First-principles data

| formula | symmetry | method | remark | formation energy [eV/atom] |
|---|---|---|---|---|
| LiYF4 | I41/a | vdW-DF-cx | doubtful: it includes the strain energy of another functional's geometry | -3.92 |